Calculated properties

Q: What does r²SCAN give for an unsupported (101) film with a thickness of 0.81 nm, made of Al3Hf (I4/mmm) (D0₂₂ phase, N = 9 layers, Al-terminated both sides, cut at 0.90 Å above the next Al layer) (remark: partly reconstructed from the ideal cut)?
A: The density of states at the Fermi level is 0.205 states/(eV atom).

Task: estimate the PBEsol result for the band of the skeletal bend at CH bonded to two C and Hf (mixed with the skeletal bend at Hf bonded to five C, N and two O; bend of CH bonded to two C and Hf; 2 modes per cell) at the reacting site before the step O-H* + (O)2Hf(C5H5)(NMe2)* → (O)3Hf(C5H5)* + HNMe2 (earlier: HfCp(NMe2)3 binds at O-H and loses NMe2 as HNMe2, then the grafted group loses NMe2 as HNMe2 to another O-H) on amorphous SiO2 with 4.1 OH/nm² (cell area 1.5 nm²) (remark: such values missed their lab check in r2SCAN+rVV10; one small patch, and a learned potential made the glass).
Answer: harmonic wavenumber (intensity-weighted mean) 828 cm-1

Task: estimate the HSE06 ΔSCF on r2SCAN+rVV10 geometries result for a C atom (in CHO2; bonded to H and 2 O) of reacted HCOOH (split into CHO2 (on Hf) and H (on O)) on bare monoclinic HfO2(001) (coverage 0.95 per nm²) (remark: its lab check passed, but had no case like this; the surface is metastable, as it has a lower form; other products may be lower; less sure, as electrons probably drifted into a level that the hole pulls down).
Answer: core-level C 1s binding energy (from the vacuum level of the adsorbate-free surface, calibrated to one measured line) 295.22 eV

Task: estimate the PBEsol result for the Cu impurity on the (111) surface of Rh (Fm-3m) (Cu dopant occupying a step-edge Rh lattice site, one dopant per 8.0 Å step length, non-reconstructed (332) vicinal slab, 12.3 Å terraces, close-packed B-step with a triangular microfacet) (remark: converged only to about 0.04 eV).
Answer: change in the work function from the clean surface's 0.05 eV

Task: estimate the r²SCAN result for GaAs (F-43m) at 6.25% Ca occupancy of the Ga site (1.4×10²¹ Ca atoms per cm³) (non-SOC calculation, ordered array of neutral impurities, host at its undoped r2SCAN lattice constants) (remark: the same calculation in HSE06 missed its lab check).
Answer: calculated change in the band gap on doping (between the host-like band edges) 0.060 eV

Q: What does rev-vdW-DF2 give for S substituting for one Si atom at a depth of 5.0 Å in Ni/Si-terminated NiSi(010) (lattice parameters b < a < c) (remark: this method missed its lab check on pure metals)?
A: The substitution energy (S taken from gaseous H2S minus H2, Si returned to solid Si) is 0.81 eV.

Task: estimate the rev-vdW-DF2 result for Al(CH3)2 adsorbed on Al-terminated Ni2Al3(10-11).
Answer: net Bader charge on the adsorbate -0.39 e, work function change on adsorption (one adsorbate per 1.21 nm²) 0.01 eV and highest harmonic wavenumber of the adsorbate 3010 cm-1

Task: estimate the PBEsol on rescaled r2SCAN geometries result for S bound to the O vacancy in IrO2 (P4_2/mnm) (3 Ir and 1 O around the sulfur atom) (remark: not checked against measurements).
Answer: binding energy of interstitial S to the vacancy (positive if they attract, without zero-point energy) 5.12 eV and binding energy of interstitial S to the vacancy (positive if they attract, with zero-point energy from r2SCAN) 5.14 eV

Task: estimate the r2SCAN on HSE06 geometries result for interstitial N in InGaZnO4 (P2/m) (Ga and Zn ordered in rows, charge 0, spin 1/2, about Cs symmetry, nucleus: In with 6 O at 2.11 to 2.26 Å, 2.93 Å from the atom with the most spin, mean of 2 alike).
Answer: quadrupole coupling eQVzz/h of ¹¹⁵In 184 MHz and net spin on the atom (in its Voronoi cell) 0.009 electrons

Task: estimate the r2SCAN on r2SCAN+rVV10 geometries result for a C atom (bonded to H and C, and to Al of the surface) of intact adsorbed C2H2 on bare α-Al2O3 (0001) substrate (at a coverage of 0.73/nm²).
Answer: Bader charge of C (ground state) -0.37 e, Bader charge of C (with the core hole, counting its charge) -1.45 e and adsorbate's gain of Bader electrons with the core hole (which overstates the charge transfer) 0.30

Task: estimate the HSE06-D3(BJ)//r2SCAN+rVV10 result for the etch step *Ga + *AsH2 + HCl(g) → *Ga-Cl + AsH3(g) (HCl turning AsH2 into AsH3; once the site has reacted with 2 HCl) on pristine GaAs(110) (1.35 nm² surface cell) (remark: not checked against measurements; a better way to the gas may need less; a lower path may exist).
Answer: overall barrier (largest rise from any state to a later one, desorption included) 1.48 eV

Q: What does HSE06 on r2SCAN geometries give for an In atom (bonded to 5 O; 3.65 Å from the defect) at an O vacancy with one H 3.8 Å away (charge -1; as H on metal; the missing O was bonded to 3 In and 1 Zn; the metals nearest to the vacant site are Zn at 1.8 Å, In at 1.8 Å, In at 2.2 Å, Zn at 2.9 Å and In at 3.2 Å) in non-crystalline In-Zn oxide of metal composition In:Zn = 2:1 (remark: such values missed their lab check, which had only other elements; a learned potential made the glass; it may ionize in a larger cell; metals trap two of the electrons, and in HSE06 such forms are almost never as stable as charge +1)?
A: The quadrupole coupling C_Q of ¹¹⁵In is 214 MHz.

Q: What does DD-PBE0 on r2SCAN geometries give for tungsten interstitial in amorphous In2O3 (defect charge +6, EF at mid-gap, mean over cells (lowest-energy site in each)) (remark: not checked against measurements; a learned potential made the glass)?
A: The solution energy (against a free W atom) is -16.87 eV.

Task: estimate the optB88-vdW//rev-vdW-DF2 result for H2(ads) on (Al,Co)-terminated CoAl(110) with Cl preadsorbed at 7.7 nm⁻² (surface cell area 0.91 nm²) (remark: the same calculation in rev-vdW-DF2 missed its lab check on clean surfaces; it may split as it lands).
Answer: adsorption energy (negative if bound) -0.09 eV

Q: What does r2SCAN-D4//ωB97X-D3(BJ) give for the gas-phase dissociative electron attachment e⁻ + Se(tBu)2 → Se(tBu) + tBu⁻ (remark: not checked against measurements)?
A: The thermochemical threshold energy at 0 K is 2.33 eV.

Q: What does rev-vdW-DF2 give for the transition state for diffusion of F into the Al-terminated Al3Ti(110) surface (the most weakly bound atom of an adsorbed layer of 5.7 F atoms/nm² (4 per cell), with the others left on the surface, between its most stable site up to 2.15 Å deep and that 2.15 to 5 Å deep)?
A: The height of F above the clean surface's top atoms is -2.53 Å, the distance from F to the nearest Al is 1.81 Å, the distance from F to the nearest other F of the layer is 4.05 Å and the Bader charge of F is -1.06 e.

Q: What does G0W0@ωB97X-D3(BJ)//ωB97X-D3(BJ) give for gaseous CrO2F (name: fluorodioxochromium) (remark: not checked against measurements)?
A: The binding energy of occupied level 1 (counted from the highest, with levels of like energy grouped) is 11.5 eV, the binding energy of occupied level 2 (counted from the highest, with levels of like energy grouped) is 12.6 eV, the binding energy of occupied level 3 (counted from the highest, with levels of like energy grouped) is 13.7 eV, the binding energy of occupied level 4 (counted from the highest, with levels of like energy grouped) is 14.0 eV, the binding energy of occupied level 5 (counted from the highest, with levels of like energy grouped) is 14.0 eV and the binding energy of occupied level 6 (counted from the highest, with levels of like energy grouped) is 14.6 eV.

Q: What does r2SCAN+rVV10 give for CO on the bare (001) surface of anatase TiO2 (adsorbed as the whole molecule, 0.78 per square nanometre) (remark: the real surface's reconstruction is left out; the surface is metastable, as it has a lower form; a bond of the surface opens)?
A: The shortest bond from adsorbate C to surface Ti is 2.08 Å, the shortest bond from adsorbate O to surface Ti is 2.02 Å, the shortest bond from adsorbate C to surface O is 1.28 Å and the largest change in C-O bond length on adsorption is 0.142 Å.

Q: What does HSE06 on r2SCAN geometries give for an In atom (bonded to 5 O at 2.05 to 2.22 Å) in non-crystalline In–Ga–Zn oxide with [In]:[Ga]:[Zn] = 10:1:1 (melt-quench model no. 5, without defects) (remark: such values missed their lab check, which had only other elements; a learned potential made the glass)?
A: The quadrupole coupling C_Q of ¹¹⁵In is 145 MHz.

Task: estimate the PBEsol result for an isolated Ir adatom at the B-type step (triangular microfacet) on Pd(111) (remark: the same calculation in r2SCAN+rVV10 missed its lab check on barriers; the adatom is metastable, as it's lower once it enters or rearranges the surface).
Answer: hopping barrier on the upper terrace 0.076 eV, hopping barrier along the step's foot 0.719 eV, barrier for descending the step by a hop, from its upper edge 0.826 eV, Ehrlich-Schwoebel barrier by a hop (descent saddle less terrace saddle) 0.728 eV, barrier for descending the step by exchange, from its upper edge 0.021 eV and Ehrlich-Schwoebel barrier by exchange (descent saddle less terrace saddle) -0.077 eV

Q: What does r²SCAN give for diffusion of the N self-interstitial along the Σ9 (221)[1-10] symmetric tilt grain boundary in rock-salt TiN (remark: not checked against measurements)?
A: The migration barrier (along [1-10]) is 2.88 eV, the migration barrier (along [11-4]) is 3.28 eV, the migration barrier in the easiest direction minus the bulk's is 2.24 eV and the migration barrier in the easiest direction minus the bulk's, plus the segregation energy is -3.14 eV.

Q: What does HSE06 on r2SCAN geometries give for an O atom (bonded to 2 Ga and 1 Zn; 2.70 Å from the defect) at interstitial H (charge -1; as a hydroxyl; nearest metals Ga at 2.4 Å, Zn at 2.6 Å, Zn at 2.7 Å, Zn at 3.1 Å and Ga at 3.2 Å) in non-crystalline Ga-Zn oxide of metal composition Ga:Zn = 2:1 (remark: such values missed their lab check; a learned potential made the glass; metals trap two of the electrons; the sign means little, as η is near 1)?
A: The quadrupole coupling C_Q of ¹⁷O is 5.60 MHz.

Task: estimate the DD-PBE0 on r2SCAN+rVV10 geometries result for Ruddlesden-Popper Sr5Ti4O13 with 1 La and 1 Na substituting for Sr per 2 formula units (space group P1, fully optimized lattice, most stable atomic arrangement found) (remark: not checked against measurements).
Answer: calculated band gap 3.31 eV

Q: What does r2SCAN on HSE06 geometries give for Ir_Zr in m-ZrO2 (charge +1, spin 1, about C1 symmetry, nucleus: O with 1 Ir at 1.98 Å and 2 Zr at 2.20 to 2.22 Å, 1.98 Å from the atom with the most spin) (remark: the ground state is unsure)?
A: The quadrupole coupling eQVzz/h of ¹⁷O is -6.29 MHz and the net spin on the atom (in its Voronoi cell) is 0.117 electrons.

Q: What does r2SCAN on HSE06 geometries give for Mg on Ga's site next to Mn on Ga's site in wurtzite GaN (P63mc) (charge 0, spin 3/2, about Cs symmetry, nucleus: Ga with 4 N at 1.93 to 2.01 Å, 3.18 Å from the atom with the most spin)?
A: The quadrupole coupling eQVzz/h of ⁶⁹Ga is 18.1 MHz and the net spin on the atom (in its Voronoi cell) is 0.006 electrons.

Task: estimate the r2SCAN+rVV10//rev-vdW-DF2 result for the reaction NH2* + O* → NH* + OH* on Al-terminated D023-ZrAl3(110) (remark: the same calculation in rev-vdW-DF2 missed its lab check).
Answer: activation barrier from the separately adsorbed reactants 1.44 eV

Task: estimate the r²SCAN result for polar orthorhombic (Pca21) Hf0.25Zr0.75O2 with Ge on 3.12% of the cation sites (stress-free, one quasi-random Zr24Hf7GeO64 cell, uniform polarization reversal with the polar and spacer layers swapping roles) (remark: the same calculation in r2SCAN+rVV10 missed its lab check; another path to the same state is lower; real films switch at far lower fields).
Answer: intrinsic coercive field from the path's steepest slope (forward) 11.0 MV/cm and intrinsic coercive field from the path's steepest slope (backward) 11.2 MV/cm

Task: estimate the r2SCAN molecular dynamics result for the recoil ejection of MoBr from the surface of molybdenum (110) (clean starting surface, added bromine coverage 7.2 nm⁻²) (MoBr incl. shared ligands, outward surface-normal recoil of 11.04 eV (one trajectory), 10 Mo-Mo, 1 Mo-Br, 2 Br-Mo surface bonds, Mo 2.07 Å below the top atom, 0.84 nm² cell, 0 K).
Answer: kinetic energy of the MoBr along the normal (at 15.76 fs) 9.86 eV, kinetic energy of the MoBr along the normal (at 32.77 fs) 7.38 eV, kinetic energy of the MoBr along the normal (at 51.35 fs) 5.39 eV, kinetic energy of the MoBr along the normal (at 71.94 fs) 4.22 eV, kinetic energy of the MoBr along the normal (at 99 fs) 3.04 eV and kinetic energy of the MoBr along the normal (at 128.31 fs) 2.12 eV

Task: estimate the HISS result for the Cu interstitial near the SiO2/Si(001) interface (model 2) (2.7 Å into the Si from interface 1, bonded to 1 O + 6 Si at charge +1, bonded to 1 O + 1 Si at charge -1, Fermi level at the VBM of Si, against fcc Cu) (remark: one site in one model; a hybrid's energy for a metal is a doubtful reference; not checked against measurements).
Answer: formation energy (charge +1) 0.65 eV and formation energy (charge 0) 2.06 eV

Task: estimate the LAK with a full core hole on r2SCAN geometries result for an O atom (neighbours In at 2.08 Å (which has 5 O), In at 2.10 Å (4 O), In at 2.27 Å (4 O), In at 2.30 Å (5 O); 2.69 Å from the defect) at an O vacancy (charge 0; the missing O was bonded to 3 In and 1 Zn; nearest metals Zn at 1.5 Å, In at 2.1 Å, In at 2.1 Å, In at 2.6 Å and In at 3.5 Å) in non-crystalline In–Ga–Zn oxide with [In]:[Ga]:[Zn] = 2:1:1 (1 eV broadening, energies calibrated against the measured ZnO peak) (remark: such values missed their lab check; a learned potential made the glass; it may ionize in a larger cell).
Answer: onset of the O K-edge absorption (where the cross-section reaches 0.25 Mb) 531.39 eV, centroid of the O K-edge absorption (over 528 to 548 eV) 538.34 eV, peak energy of the O K-edge absorption (1st of 5 peaks) 532.6 eV, peak energy of the O K-edge absorption (2nd of 5 peaks) 537.8 eV, peak energy of the O K-edge absorption (3rd of 5 peaks) 541.4 eV and peak energy of the O K-edge absorption (4th of 5 peaks) 543.6 eV

Task: estimate the harmonic transition-state theory on r2SCAN+rVV10//rev-vdW-DF2 result for Ta(CH3)Cl2* → TaCl2* + CH3* on the N-terminated ε-TaN(10-11) surface (remark: the same calculation in rev-vdW-DF2 missed its lab check on barriers).
Answer: log10 of the forward rate constant in s⁻¹ (200 °C) 3.6, log10 of the forward rate constant in s⁻¹ (300 °C) 5.1, log10 of the forward rate constant in s⁻¹ (400 °C) 6.1 and log10 of the backward rate constant in s⁻¹ (300 °C, per site at unit coverages) 3.3

Task: estimate the HSE06+D3(BJ)//r2SCAN+rVV10 result for Sn4 cluster adsorbed on Si(111) with 1 ML H (H to top Si atom ratio of 1:1) (lowest-energy structure found, unreacted with the surface) (remark: the same calculation in r2SCAN+rVV10 missed its lab check; the intact adatom is only metastable; rests on an intact structure that is metastable against reacting with the surface; the flat form isn't level).
Answer: binding energy per atom against isolated adatoms (positive if bound) 1.55 eV